DFT results

Calculations on a Si dangling bond bonded to two O atoms and one Si atom near the interface between SiO2 and Si(001) in model 2 (0.9 Å into the amorphous SiO2 from interface 1, total charge -1, reaction: Si-H + H in a bond of the channel → bare Si + H2) with HISS (remark: one path at one site in one model; the bonds that change differ from those named; an end point may not be fully relaxed; more than one step, with one saddle converged; the same calculation in HSE06 missed its lab check) yield an energy of the transition state relative to the neutral dangling bond alone, H2 in the gas and an electron at the conduction edge of Si of 1.42 eV.